Within r2SCAN-D4//ωB97X-D3(BJ), the dissociative attachment of a free electron to OsI4 (gas phase, products OsI3⁻ and I) (remark: not checked against measurements) is found to have a thermochemical threshold energy at 0 K of -0.63 eV.
Within transition-state theory on rev-vdW-DF2//r2SCAN+rVV10, the reaction [C8H17S]* + Mo(CO)6 → [C8H17S]Mo(CO)5* + CO at a full inhibitor layer of 1-octanethiol (bound by OctSH + OH* → C8H17S* + H2O; 4.5 per nm²) on a-Al$_2$O$_3$ with an OH site density of 7.2 sites/nm² (1.11 nm² cell, gas at 10 Pa) (remark: not checked against measurements; a higher saddle may lie on the way; an unconfirmed saddle; one patch of a glass that a learned potential made; the separated products may be too high; the slab has a lower form; with estimated vibrations) is found to have a log10 of the net rate per site in s⁻¹, ignoring competing reactions (150 °C) of -30.2, a log10 of the net rate per site in s⁻¹, ignoring competing reactions (250 °C) of -24.4 and a log10 of the net rate per site in s⁻¹, ignoring competing reactions (350 °C) of -20.4.